First-principles data

Q: What does HISS give for the (C$_{Si}$–F$_{C}$) defect complex in 4H-silicon carbide in P6$_3$mc (on the hexagonal site of Si and the quasi-cubic site of C, net spin 0 μB at charge +3 and 1 μB at charge +2, in a metastable form at charge +3) (remark: such values missed their lab check)?
A: The energy released on relaxing charge state +3 from the equilibrium geometry of charge state +2 to its own is 0.43 eV, the dimensionless Huang–Rhys coupling constant S for the defect relaxing in charge state +3 from its charge +2 geometry is 4.8, the effective phonon energy at charge +3, +3/+2 configuration coordinate is 82 meV, the energy released on relaxing charge state +2 from the equilibrium geometry of charge state +3 to its own is 0.40 eV, the dimensionless Huang–Rhys coupling constant S for the defect relaxing in charge state +2 from its charge +3 geometry is 4.7 and the effective phonon energy at charge +2, +3/+2 configuration coordinate is 80 meV.

Task: estimate the HISS result for the (Ga$_{Al}$–V$_{Al}$) defect complex in wurtzite aluminum nitride (net spin 2 μB at charge +1 and 3 μB at charge 0) (remark: may be a broken-symmetry spin state; such values missed their lab check).
Answer: energy released on relaxing charge state +1 from the equilibrium geometry of charge state 0 to its own 0.77 eV, dimensionless Huang–Rhys coupling constant S for the defect relaxing in charge state +1 from its charge 0 geometry 11, effective phonon energy at charge +1, +1/0 configuration coordinate 63 meV, energy released on relaxing charge state 0 from the equilibrium geometry of charge state +1 to its own 0.58 eV, dimensionless Huang–Rhys coupling constant S for the defect relaxing in charge state 0 from its charge +1 geometry 8.0 and effective phonon energy at charge 0, +1/0 configuration coordinate 62 meV

Q: What does DFT (r2SCAN) give for the (Mg$_{Hf}$–H$_{i}$) defect complex in m-hafnium oxide (net spin 1 μB at charge -2 and 0 μB at charge -3, in a metastable form at charge -2) (remark: one charge is never the lowest (negative U); the pair isn't bound at some charges; such values missed their lab check)?
A: The energy released on relaxing charge state -2 from the equilibrium geometry of charge state -3 to its own is 1.65 eV.

Q: What does DD-r2SCAN give for a Tc$_{Si}$ center in beta-silicon nitride (net spin 0 μB at charge -3 and 1 μB at charge -4, in a metastable form at charge -4) (remark: one charge is never the lowest (negative U); an unsure charge correction; such values missed their lab check)?
A: The energy released on relaxing charge state -3 from the equilibrium geometry of charge state -4 to its own is 1.29 eV, the dimensionless Huang–Rhys coupling constant S for the defect relaxing in charge state -3 from its charge -4 geometry is 30, the effective phonon energy at charge -3, -3/-4 configuration coordinate is 38 meV, the energy released on relaxing charge state -4 from the equilibrium geometry of charge state -3 to its own is 1.03 eV, the dimensionless Huang–Rhys coupling constant S for the defect relaxing in charge state -4 from its charge -3 geometry is 25 and the effective phonon energy at charge -4, -3/-4 configuration coordinate is 36 meV.